| formula | symmetry | case | functional | result | experiment |
|---|---|---|---|---|---|
| Hf2Rh | I4/mmm | - | PBEsol+DMFT | calculated electronic band gap 0.00 eV | Hf2Rh (Ti2Ni type, Fd-3m): band gap 0 eV (a metal, no gap) |
| PbSiO4 | F-43m | using the SnSiO4 cell parameters | HSE06 | lowest zone-center optical phonon frequency (negative if imaginary) -214.9 cm^-1 | - |
| BiTlF6 | R-3 | - | AM05 | bulk elastic modulus 19 GPa | - |
| hcp Rh | - | - | PBEsol+DMFT | largest screened d-shell local moment in the paramagnetic phase 0.159 μ_B; largest instantaneous d-shell magnetic moment 1.334 μ_B; mass enhancement m*/m 1.250 | - |
| MoIr2Co | Ama2 | +1% uniaxial deformation along [100] | PET-OMat-S (machine-learned potential) | energy difference ΔE with respect to the unstrained lattice 1.884 meV atom⁻¹; longitudinal stress in uniaxial tension (+) or compression (−) 4.346 GPa | - |
| BaSrNH | P63mc | - | PBEsol | E_form -0.45 eV atom⁻¹ | - |
| ZrNH | P4_222 | - | SevenNet-l3i5 (machine-learned potential) | volume 11.2 Å^3/atom | - |
| HfCrN | P4/nmm | - | HSE06 | single-crystal elastic constant C33 437.9 GPa; single-crystal elastic constant C44 60.26 GPa; Hill-averaged Poisson ratio 0.300; polycrystalline P-wave velocity 6.151 km/s; transverse sound velocity vt of the polycrystalline aggregate 3.289 km/s; Debye temperature (elastic) 481.2 K | - |